First-principles data

PBEsol gives Zr₃CoNi₄Si₄ (space group Pm, no. 6) (keeping the Ti₃CoNi₄Si₄ lattice) a mean distance to the nearest neighbour of 2.310 Å and a mean distance from the Zr site to its first shell of neighbours of 2.809 Å. PBEsol predicts that Au₂PbHfO₄ (space group P3̄m1, no. 164) (keeping the Ag₂PbHfO₄ lattice) has a mean distance to the nearest neighbour of 2.068 Å and a mean distance from the Au site to its 2 nearest neighbours of 2.019 Å. PBE gives MoRe₃S₄Te₄ (space group R3m, no. 160) ((0001) biaxial strain, ε∥ = +3%, ε⊥ = 0) a mean distance to the nearest neighbour of 2.528 Å, a shortest distance from S to its first shell of neighbours of 2.352 Å and a longest distance from S to its first shell of neighbours of 2.360 Å. PBEsol gives GdRu₂Ge₂ (space group I4/mmm, no. 139) ((001) biaxial strain, ε∥ = +1%, ε⊥ = 0) a mean distance to the nearest neighbour of 2.592 Å, a shortest distance from Gd to its first shell of neighbours of 3.254 Å and a longest distance from Gd to its first shell of neighbours of 3.630 Å. PBE predicts that Ni9Al3C (space group P4/mmm) (on the lattice of Ni9Ga3C) has a mean distance to the nearest neighbour of 2.246 Å and a mean distance from the Al site to its 12 nearest neighbours of 2.589 Å. r2SCAN gives Sr₂HgH₆ (space group I4/mmm, no. 139) (keeping the Ba₂HgH₆ lattice) a mean distance to the nearest neighbour of 2.233 Å and a mean distance from the Sr site to its 4 nearest neighbours of 2.593 Å. r2SCAN gives TiTa2NbC4 (space group Cmmm) (+4.5% shear strain between [100] and [001]) a mean distance to the nearest neighbour of 2.165 Å, a shortest distance from Ta to its first shell of neighbours of 2.171 Å and a longest distance from Ta to its first shell of neighbours of 2.271 Å. PBE gives 18R-ZnS (space group R3m) (+1.5% biaxial strain in the (0001) plane, other dimensions held) a mean distance to the nearest neighbour of 2.374 Å, a shortest distance from S to its first shell of neighbours of 2.372 Å and a longest distance from S to its first shell of neighbours of 2.386 Å. PBEsol predicts that VN (space group P-6m2) (on the lattice of WN) has a mean distance to the nearest neighbour of 2.185 Å and a mean distance from the V site to its 6 nearest neighbours of 2.185 Å. PBEsol gives Mg₂Pd₃O₈ (space group P6₃mc, no. 186) (keeping the Mg₂Ni₃O₈ lattice) a mean distance to the nearest neighbour of 1.903 Å and a mean distance from the Pd site to its 6 nearest neighbours of 1.948 Å. PBEsol gives an atomically thin sheet of molybdenum ditelluride (MoTe₂) (both in-plane lattice constants changed by +1.6%) a mean distance to the nearest neighbour of 2.718 Å, a height between the outermost atoms of 4.062 Å, a shortest distance from Mo to its first shell of neighbours of 2.677 Å and a longest distance from Mo to its first shell of neighbours of 2.908 Å. r2SCAN predicts that HgZn₅Se₆ (space group Pm, no. 6) ((001) biaxial strain, ε∥ = +2%, ε⊥ = 0) has a mean distance to the nearest neighbour of 2.490 Å, a shortest distance from Hg to its first shell of neighbours of 2.658 Å and a longest distance from Hg to its first shell of neighbours of 2.668 Å. r2SCAN gives ReSnS₂Te₂ (space group Imm2, no. 44) ((100) biaxial strain, ε∥ = +1%, ε⊥ = 0) a mean distance to the nearest neighbour of 2.538 Å, a shortest distance from Te to its first shell of neighbours of 2.763 Å and a longest distance from Te to its first shell of neighbours of 3.110 Å. PBEsol predicts that In₃GaN₄ (space group P4̄3m, no. 215) ((001) biaxial strain, ε∥ = +1.5%, ε⊥ = 0) has a mean distance to the nearest neighbour of 2.063 Å, a shortest distance from N to its first shell of neighbours of 1.996 Å and a longest distance from N to its first shell of neighbours of 2.176 Å. PBE+D3(BJ) gives Bi₃SbTe₆ (space group R3m, no. 160) ((001) biaxial strain, ε∥ = +1%, ε⊥ = 0) a mean distance to the nearest neighbour of 3.096 Å, a shortest distance from Sb to its first shell of neighbours of 3.032 Å and a longest distance from Sb to its first shell of neighbours of 3.180 Å. LDA gives Y₆AlGaN₈ (space group C2/m, no. 12) (keeping the Y₆ScGaN₈ lattice) a mean distance to the nearest neighbour of 2.320 Å and a mean distance from the Al site to its 6 nearest neighbours of 2.220 Å. PBEsol predicts that TiHf₂O₆ (space group C222, no. 21) (+1.2% [100]/[010] shear strain) has a mean distance to the nearest neighbour of 1.864 Å, a shortest distance from O to its first shell of neighbours of 1.805 Å and a longest distance from O to its first shell of neighbours of 1.943 Å. PBE+D3(BJ) gives W₃MoS₄Se₄ (space group Cm, no. 8) (+1.5% [001]/[010] shear strain) a mean distance to the nearest neighbour of 2.443 Å, a shortest distance from Se to its first shell of neighbours of 2.519 Å and a longest distance from Se to its first shell of neighbours of 2.539 Å. PBE gives Pb2ZrHfO6 (space group P4mm) (on the lattice of Pb2ZrTiO6) a mean distance to the nearest neighbour of 2.111 Å and a mean distance from the Hf site to its first shell of neighbours of 1.955 Å. PBEsol predicts that Cd2SSe (space group P3m1) (on the lattice of Hg2SSe) has a mean distance to the nearest neighbour of 2.573 Å and a mean distance from the Cd site to its 4 nearest neighbours of 2.601 Å. PBE gives iron monosilicide (FeSi) (space group P2₁3, no. 198) (keeping the RuSi lattice) a mean distance to the nearest neighbour of 2.350 Å and a mean distance from the Fe site to its 13 nearest neighbours of 2.710 Å. PBEsol predicts that an atomically thin sheet of cobalt chromate (CoCrO₄) has a mean distance to the nearest neighbour of 1.870 Å, a height between the outermost atoms of 1.924 Å, a lattice constant a of 2.808 Å, a lattice constant b of 4.844 Å and a mean distance from the Co site to its 6 nearest neighbours of 1.868 Å. PBEsol predicts that D022-TiGa₃ (keeping the TiAl₃ lattice) has a mean distance to the nearest neighbour of 2.698 Å and a mean distance from the Ga site to its 12 nearest neighbours of 2.810 Å. PBEsol gives Zn₂SbI (space group P6̄m2, no. 187) (keeping the Zn₂AsI lattice) a mean distance to the nearest neighbour of 2.731 Å and a mean distance from the Sb site to its 6 nearest neighbours of 2.666 Å. PBEsol gives FeCoNiPt (space group P4/mmm, no. 123) (keeping the FePdNiPt lattice) a mean distance to the nearest neighbour of 2.585 Å and a mean distance from the Co site to its 12 nearest neighbours of 2.644 Å. PBEsol gives titanium nitride (TiN) (space group P6₃/mmc, no. 194) (keeping the MoN lattice) a mean distance to the nearest neighbour of 2.155 Å and a mean distance from the Ti site to its 6 nearest neighbours of 2.155 Å. PBE gives FeGeSi (space group Ima2, no. 46) (+3.6% [001]/[100] shear strain) a mean distance to the nearest neighbour of 2.438 Å, a shortest distance from Ge to its first shell of neighbours of 2.473 Å and a longest distance from Ge to its first shell of neighbours of 2.563 Å. PBEsol predicts that BaCa₂F₆ (space group P3̄m1, no. 164) (keeping the SrCa₂F₆ lattice) has a mean distance to the nearest neighbour of 2.303 Å and a mean distance from the Ba site to its 8 nearest neighbours of 2.532 Å. PBE gives Hg₄ZnTe₅ (space group I4̄m2, no. 119) ((110) biaxial strain, ε∥ = +2.25%, ε⊥ = 0) a mean distance to the nearest neighbour of 2.872 Å, a shortest distance from Zn to its first shell of neighbours of 2.768 Å and a longest distance from Zn to its first shell of neighbours of 2.768 Å. PBEsol gives an atomically thin sheet of ScFeCl₆ (both in-plane lattice constants changed by +2%) a mean distance to the nearest neighbour of 2.396 Å, a height between the outermost atoms of 2.761 Å, a shortest distance from Fe to its first shell of neighbours of 2.384 Å and a longest distance from Fe to its first shell of neighbours of 2.384 Å. PBE gives ZrTaSiGe (space group Pmmm) (on the lattice of TiTaSiGe) a mean distance to the nearest neighbour of 2.607 Å and a mean distance from the Zr site to its 4 nearest neighbours of 2.635 Å. PBEsol predicts that Ba2LaCu3O6 (space group P4/mmm) (on the lattice of Ba2LaAg3O6) has a mean distance to the nearest neighbour of 2.174 Å and a mean distance from the Cu site to its first shell of neighbours of 1.996 Å.